Computed values

1. low-density amorphous InGaZnO$_{4}$ (5.24 g/cm³), O atom (bonded to 1 In, 1 Ga and 1 Zn at 1.85 to 2.08 Å), defect-free, quenched sample 6: r2SCAN (remark: such values missed their lab check; a learned potential made the glass) quadrupole coupling C_Q of ¹⁷O 5.05 MHz, field-gradient asymmetry η 0.43